Ga1 Ni4 Ta1 (C2/m)
functional: MACE-MPA-0 (machine-learned potential)
formation enthalpy: -0.30 eV atom⁻¹